First-principles data

- PdAu3Zn4 [Im-3m]: r²SCAN net moment 0.0 μB/atom
- Rb2NbO3(OH) [P1]: r²SCAN net moment 0.0 μB/atom
- tetragonal Lu2Pd2Pb [P4/mbm, tetragonal]: r2SCAN+rVV10 net moment 0.0 μB/atom
- hexagonal NaBaP [P-62m, hexagonal]: HSE net moment 0.0 μB/atom
- trigonal Li4Ti11B6O12 [P31m, trigonal]: r²SCAN net moment 0.0 μB/atom
- tetragonal MgBe4S5 [I-4, tetragonal]: r²SCAN net moment 0.0 μB/atom
- monoclinic LiAuO2 [C2/m, monoclinic]: r2SCAN+rVV10 net moment 0.0 μB/atom
- monoclinic CaP4 [P2_1/c, monoclinic]: r²SCAN net moment 0.0 μB/atom
- spinel ZnAl2Se4: r²SCAN net moment 0.0 μB/atom
- rhombohedral TiMoC2 [R-3m, rhombohedral]: r²SCAN net moment 0.0 μB/atom
- tetragonal RbAlBr4 [I4_1/a, tetragonal]: r²SCAN net moment 0.0 μB/atom
- hexagonal YAl2 [P6_3/mmc, hexagonal]: GGA-PBEsol net moment 0.0 μB/atom